{"formula": "polar orthorhombic (Pca21) ZrO2 with Y on 12.5% of the cation sites and compensating vacancies on 3.12% of the O sites", "case": "clamped to the polar phase's (001) plane at +2% biaxial strain, in its own lowest orientation, one quasi-random Zr28Y4O62 cell", "xc": "DFT (LDA)", "remark": "not checked against measurements", "short lattice constant of the pseudocubic cell [Å]": 4.992, "intermediate edge length of the pseudocubic cell [Å]": 5.157, "largest of the three pseudocubic cell lengths [Å]": 5.324}
{"formula": "monoclinic P21/c ZrO₂ with 12.5% cation-site Al doping and 3.12% of O sites vacant for charge compensation", "case": "lattice-matched to the polar phase's (001) plane under -2% biaxial strain, own minimum-energy orientation, cation disorder from a single Zr₂₈Al₄O₆₂ SQS", "xc": "DFT-PBEsol", "remark": "not checked against measurements", "short lattice constant of the pseudocubic cell [Å]": 4.919, "intermediate edge length of the pseudocubic cell [Å]": 5.120, "largest of the three pseudocubic cell lengths [Å]": 5.310}
{"formula": "HfO₂ in the tetragonal P42/nmc phase with 9.38% lanthanum and 9.38% vanadium substitution on the cation sublattice", "case": "no applied stress, one SQS realization with cell contents Hf₂₆La₃V₃O₆₄", "xc": "DFT (r2SCAN)", "remark": "not checked against measurements; the tetragonal cell is distorted, and is tetragonal only on average", "short lattice constant of the pseudocubic cell [Å]": 5.122, "intermediate edge length of the pseudocubic cell [Å]": 5.144, "largest of the three pseudocubic cell lengths [Å]": 5.235}
{"formula": "vacancy-compensated Sr-doped Hf₀.₅Zr₀.₅O₂ in the antipolar Pbca structure, 3.12% Sr on cation sites, 1.56% V_O on O sites", "case": "lattice-matched to the polar phase's (001) plane under +3% biaxial strain, own minimum-energy orientation, cation disorder from a single Zr₁₆Hf₁₅SrO₆₃ SQS", "xc": "DFT (r2SCAN)", "remark": "not checked against measurements", "short lattice constant of the pseudocubic cell [Å]": 4.923, "intermediate edge length of the pseudocubic cell [Å]": 5.209, "largest of the three pseudocubic cell lengths [Å]": 5.436}
{"formula": "Hf₀.₅Zr₀.₅O₂ in the tetragonal P42/nmc phase with 9.38% yttrium and 9.38% vanadium substitution on the cation sublattice", "case": "no applied stress, one SQS realization with cell contents Hf₁₃Zr₁₃Y₃V₃O₆₄", "xc": "hybrid DFT (HSE06)", "remark": "not checked against measurements; the tetragonal cell is distorted, and is tetragonal only on average", "short lattice constant of the pseudocubic cell [Å]": 5.085, "intermediate edge length of the pseudocubic cell [Å]": 5.116, "largest of the three pseudocubic cell lengths [Å]": 5.203}
{"formula": "monoclinic P21/c HfO₂ with 6.25% cation-site Lu doping and 1.56% of O sites vacant for charge compensation", "case": "lattice-matched to the polar phase's (111) plane under -2% biaxial strain, own minimum-energy orientation, cation disorder from a single Hf₃₀Lu₂O₆₃ SQS", "xc": "DFT (LDA)", "remark": "not checked against measurements; the monoclinic phase is strongly distorted", "short lattice constant of the pseudocubic cell [Å]": 4.996, "intermediate edge length of the pseudocubic cell [Å]": 5.098, "largest of the three pseudocubic cell lengths [Å]": 5.275}
{"formula": "vacancy-compensated Zn-doped ZrO₂ in the antipolar Pbca structure, 3.12% Zn on cation sites, 1.56% V_O on O sites", "case": "lattice-matched to the polar phase's (001) plane under 0% biaxial strain, own minimum-energy orientation, cation disorder from a single Zr₃₁ZnO₆₃ SQS", "xc": "DFT (r2SCAN)", "remark": "not checked against measurements", "short lattice constant of the pseudocubic cell [Å]": 5.049, "intermediate edge length of the pseudocubic cell [Å]": 5.070, "largest of the three pseudocubic cell lengths [Å]": 5.280}
{"formula": "Sc,V:HfO₂, orthorhombic Pbcn, 3.12% Sc + 3.12% V on cation sites", "case": "no applied stress, one SQS realization with cell contents Hf₃₀ScVO₆₄", "xc": "r²SCAN+rVV10", "remark": "not checked against measurements", "short lattice constant of the pseudocubic cell [Å]": 4.890, "intermediate edge length of the pseudocubic cell [Å]": 5.185, "largest of the three pseudocubic cell lengths [Å]": 5.703}
{"formula": "vacancy-compensated In-doped HfO₂ in the antipolar Pbca structure, 6.25% In on cation sites, 1.56% V_O on O sites", "case": "lattice-matched to the polar phase's (001) plane under 0% biaxial strain, own minimum-energy orientation, cation disorder from a single Hf₃₀In₂O₆₃ SQS", "xc": "DFT (r2SCAN)", "remark": "not checked against measurements", "short lattice constant of the pseudocubic cell [Å]": 5.040, "intermediate edge length of the pseudocubic cell [Å]": 5.057, "largest of the three pseudocubic cell lengths [Å]": 5.248}
{"formula": "antipolar Pbca ZrO₂ co-doped with 3.12% V on the cation sublattice and 1.56% N on the anion sublattice", "case": "no applied stress, one SQS realization with cell contents Zr₃₁VO₆₃N", "xc": "DFT (LDA)", "remark": "not checked against measurements", "short lattice constant of the pseudocubic cell [Å]": 4.975, "intermediate edge length of the pseudocubic cell [Å]": 5.022, "largest of the three pseudocubic cell lengths [Å]": 5.203}
{"formula": "antipolar o-HfO₂ (Pbca) with uncompensated V_O on 3.12% of O sites", "case": "constrained to polar-phase (111) (ε_biaxial = +2%), own most stable orientation, Hf₃₂O₆₂ per cell", "xc": "r²SCAN+rVV10", "remark": "not checked against measurements", "short lattice constant of the pseudocubic cell [Å]": 5.046, "intermediate edge length of the pseudocubic cell [Å]": 5.066, "largest of the three pseudocubic cell lengths [Å]": 5.266}
{"formula": "polar orthorhombic (Pca21) ZrO2", "case": "clamped to the polar phase's (101) plane at -1% biaxial strain, in its own lowest orientation", "xc": "DFT-PBEsol", "remark": "not checked against measurements", "short lattice constant of the pseudocubic cell [Å]": 5.000, "intermediate edge length of the pseudocubic cell [Å]": 5.067, "largest of the three pseudocubic cell lengths [Å]": 5.256}
{"formula": "antipolar orthorhombic (Pbca) Hf0.25Zr0.75O2 with Sc on 6.25% of the cation sites and compensating vacancies on 1.56% of the O sites", "case": "stress-free, one quasi-random Zr23Hf7Sc2O63 cell", "xc": "DFT (LDA)", "remark": "not checked against measurements", "short lattice constant of the pseudocubic cell [Å]": 4.978, "intermediate edge length of the pseudocubic cell [Å]": 5.035, "largest of the three pseudocubic cell lengths [Å]": 5.193}
{"formula": "tetragonal (P42/nmc) ZrO2 with Sc on 12.5% of the cation sites and compensating vacancies on 3.12% of the O sites", "case": "clamped to the polar phase's (001) plane at +2% biaxial strain, in its own lowest orientation, one quasi-random Zr28Sc4O62 cell", "xc": "DFT (r2SCAN)", "remark": "not checked against measurements; the tetragonal cell is distorted, and is tetragonal only on average", "short lattice constant of the pseudocubic cell [Å]": 5.145, "intermediate edge length of the pseudocubic cell [Å]": 5.175, "largest of the three pseudocubic cell lengths [Å]": 5.356}
{"formula": "vacancy-compensated Ba-doped Hf₀.₅Zr₀.₅O₂ in the antipolar Pbca structure, 3.12% Ba on cation sites, 1.56% V_O on O sites", "case": "lattice-matched to the polar phase's (111) plane under +3% biaxial strain, own minimum-energy orientation, cation disorder from a single Zr₁₆Hf₁₅BaO₆₃ SQS", "xc": "DFT-PBEsol", "remark": "not checked against measurements", "short lattice constant of the pseudocubic cell [Å]": 5.100, "intermediate edge length of the pseudocubic cell [Å]": 5.146, "largest of the three pseudocubic cell lengths [Å]": 5.320}
{"formula": "antipolar orthorhombic (Pbca) HfO2 with La on 6.25% of the cation sites and compensating vacancies on 1.56% of the O sites", "case": "clamped to the polar phase's (111) plane at +2% biaxial strain, in its own lowest orientation, one quasi-random Hf30La2O63 cell", "xc": "r²SCAN+rVV10", "remark": "not checked against measurements", "short lattice constant of the pseudocubic cell [Å]": 5.089, "intermediate edge length of the pseudocubic cell [Å]": 5.114, "largest of the three pseudocubic cell lengths [Å]": 5.287}
{"formula": "polar Pca2₁ phase of Hf₀.₅Zr₀.₅O₂ with 6.25 cat.% Al and 6.25 cat.% Ta", "case": "lattice-matched to the polar phase's (001) plane under +2% biaxial strain, own minimum-energy orientation, cation disorder from a single Hf₁₄Zr₁₄Al₂Ta₂O₆₄ SQS", "xc": "DFT (LDA)", "remark": "not checked against measurements", "short lattice constant of the pseudocubic cell [Å]": 4.899, "intermediate edge length of the pseudocubic cell [Å]": 5.058, "largest of the three pseudocubic cell lengths [Å]": 5.297}
{"formula": "antipolar orthorhombic (Pbca) Hf0.5Zr0.5O2 with Tm on 12.5% of the cation sites and compensating vacancies on 3.12% of the O sites", "case": "stress-free, one quasi-random Hf14Zr14Tm4O62 cell", "xc": "DFT (LDA)", "remark": "not checked against measurements", "short lattice constant of the pseudocubic cell [Å]": 5.011, "intermediate edge length of the pseudocubic cell [Å]": 5.069, "largest of the three pseudocubic cell lengths [Å]": 5.198}
{"formula": "polar orthorhombic (Pca21) Hf0.5Zr0.5O2 with Be on 3.12% of the cation sites and compensating vacancies on 1.56% of the O sites", "case": "clamped to the polar phase's (111) plane at -2% biaxial strain, in its own lowest orientation, one quasi-random Zr16Hf15BeO63 cell", "xc": "DFT (r2SCAN)", "remark": "not checked against measurements", "short lattice constant of the pseudocubic cell [Å]": 5.013, "intermediate edge length of the pseudocubic cell [Å]": 5.055, "largest of the three pseudocubic cell lengths [Å]": 5.224}
{"formula": "Al,P co-doped antipolar orthorhombic Pbca Hf₀.₅Zr₀.₅O₂ with 3.12% Al and 3.12% P on the cation sites", "case": "no applied stress, one SQS realization with cell contents Hf₁₅Zr₁₅AlPO₆₄", "xc": "DFT-PBEsol", "remark": "not checked against measurements", "short lattice constant of the pseudocubic cell [Å]": 5.004, "intermediate edge length of the pseudocubic cell [Å]": 5.062, "largest of the three pseudocubic cell lengths [Å]": 5.227}
{"formula": "antipolar orthorhombic (Pbca) ZrO2 with K on 6.25% of the cation sites and compensating vacancies on 4.69% of the O sites", "case": "stress-free, one quasi-random Zr30K2O61 cell", "xc": "DFT (r2SCAN)", "remark": "not checked against measurements", "short lattice constant of the pseudocubic cell [Å]": 5.040, "intermediate edge length of the pseudocubic cell [Å]": 5.165, "largest of the three pseudocubic cell lengths [Å]": 5.286}
{"formula": "vacancy-compensated Ba-doped Hf₀.₅Zr₀.₅O₂ in the antipolar Pbca structure, 6.25% Ba on cation sites, 3.12% V_O on O sites", "case": "lattice-matched to the polar phase's (111) plane under -2% biaxial strain, own minimum-energy orientation, cation disorder from a single Hf₁₅Zr₁₅Ba₂O₆₂ SQS", "xc": "DFT (r2SCAN)", "remark": "not checked against measurements", "short lattice constant of the pseudocubic cell [Å]": 4.996, "intermediate edge length of the pseudocubic cell [Å]": 5.119, "largest of the three pseudocubic cell lengths [Å]": 5.273}
{"formula": "vacancy-compensated Tb-doped ZrO₂ in the antipolar Pbca structure, 6.25% Tb on cation sites, 1.56% V_O on O sites", "case": "no applied stress, one SQS realization with cell contents Zr₃₀Tb₂O₆₃", "xc": "DFT (r2SCAN)", "remark": "not checked against measurements", "short lattice constant of the pseudocubic cell [Å]": 5.065, "intermediate edge length of the pseudocubic cell [Å]": 5.129, "largest of the three pseudocubic cell lengths [Å]": 5.284}
{"formula": "tetragonal P42/nmc phase of Hf₀.₅Zr₀.₅O₂ with Si on 3.12% of the cation sublattice and charge-uncompensated vacancies on 3.12% of the O sublattice", "case": "no applied stress, one SQS realization with cell contents Zr₁₆Hf₁₅SiO₆₂", "xc": "DFT (LDA)", "remark": "not checked against measurements", "short lattice constant of the pseudocubic cell [Å]": 5.005}
{"formula": "vacancy-compensated Sr-doped Hf₀.₇₅Zr₀.₂₅O₂ in the antipolar Pbca structure, 6.25% Sr on cation sites, 3.12% V_O on O sites", "case": "no applied stress, one SQS realization with cell contents Hf₂₃Zr₇Sr₂O₆₂", "xc": "DFT (r2SCAN)", "remark": "not checked against measurements", "short lattice constant of the pseudocubic cell [Å]": 5.020, "intermediate edge length of the pseudocubic cell [Å]": 5.121, "largest of the three pseudocubic cell lengths [Å]": 5.269}
{"formula": "vacancy-compensated Gd-doped HfO₂ in the antipolar Pbca structure, 6.25% Gd on cation sites, 1.56% V_O on O sites", "case": "lattice-matched to the polar phase's (111) plane under -2% biaxial strain, own minimum-energy orientation, cation disorder from a single Hf₃₀Gd₂O₆₃ SQS", "xc": "DFT-PBEsol", "remark": "not checked against measurements", "short lattice constant of the pseudocubic cell [Å]": 4.998, "intermediate edge length of the pseudocubic cell [Å]": 5.039, "largest of the three pseudocubic cell lengths [Å]": 5.187}
{"formula": "Ga,P co-doped antipolar orthorhombic Pbca HfO₂ with 9.38% Ga and 9.38% P on the cation sites", "case": "no applied stress, one SQS realization with cell contents Hf₂₆Ga₃P₃O₆₄", "xc": "DFT-PBEsol", "remark": "not checked against measurements", "short lattice constant of the pseudocubic cell [Å]": 4.960, "intermediate edge length of the pseudocubic cell [Å]": 5.091, "largest of the three pseudocubic cell lengths [Å]": 5.198}
{"formula": "Sn:ZrO₂ in the antipolar Pbca phase, 6.25 cation% Sn", "case": "lattice-matched to the polar phase's (001) plane under +2% biaxial strain, own minimum-energy orientation, cation disorder from a single Zr₃₀Sn₂O₆₄ SQS", "xc": "DFT (LDA)", "remark": "not checked against measurements", "short lattice constant of the pseudocubic cell [Å]": 4.900, "intermediate edge length of the pseudocubic cell [Å]": 5.114, "largest of the three pseudocubic cell lengths [Å]": 5.321}
{"formula": "ZrO₂ in the tetragonal P42/nmc phase with 6.25% magnesium and 6.25% tungsten substitution on the cation sublattice", "case": "no applied stress, one SQS realization with cell contents Zr₂₈Mg₂W₂O₆₄", "xc": "r²SCAN+rVV10", "remark": "not checked against measurements; the tetragonal cell is distorted, and is tetragonal only on average", "short lattice constant of the pseudocubic cell [Å]": 5.071, "intermediate edge length of the pseudocubic cell [Å]": 5.079, "largest of the three pseudocubic cell lengths [Å]": 5.248}
{"formula": "non-polar orthorhombic HfO₂ (space group Pbcn) doped with 6.25 cat.% Sn", "case": "lattice-matched to the polar phase's (001) plane under 0% biaxial strain, own minimum-energy orientation, cation disorder from a single Hf₃₀Sn₂O₆₄ SQS", "xc": "DFT (LDA)", "remark": "not checked against measurements", "short lattice constant of the pseudocubic cell [Å]": 4.977, "intermediate edge length of the pseudocubic cell [Å]": 5.186, "largest of the three pseudocubic cell lengths [Å]": 5.556}
{"formula": "Ba,Mo:HfO₂, orthorhombic Pbcn, 3.12% Ba + 3.12% Mo on cation sites", "case": "no applied stress, one SQS realization with cell contents Hf₃₀BaMoO₆₄", "xc": "DFT-PBEsol", "remark": "not checked against measurements", "short lattice constant of the pseudocubic cell [Å]": 4.925, "intermediate edge length of the pseudocubic cell [Å]": 5.207, "largest of the three pseudocubic cell lengths [Å]": 5.715}
{"formula": "monoclinic (P21/c) Hf0.75Zr0.25O2 with Ge on 3.12% of the cation sites", "case": "stress-free, one quasi-random Hf23Zr8GeO64 cell", "xc": "DFT (r2SCAN)", "remark": "not checked against measurements", "short lattice constant of the pseudocubic cell [Å]": 5.117, "intermediate edge length of the pseudocubic cell [Å]": 5.166, "largest of the three pseudocubic cell lengths [Å]": 5.320}